crystal; space group; system; method; result
In₂TeSe; R3m; (0001)-plane biaxial strain: -4.5%; PBE0@PBE; computed smallest direct gap 1.814 eV
AgCuAl intermetallic; P3m1; -; EAM (force field); "polycrystalline shear modulus in the Voigt-Reuss-Hill approximation 37.22 GPa; VRH-averaged elastic modulus E 101.2 GPa; single-crystal elastic constant C11 180.6 GPa; single-crystal elastic constant C12 95.32 GPa; single-crystal elastic constant C13 84.28 GPa; single-crystal elastic constant C33 192.5 GPa"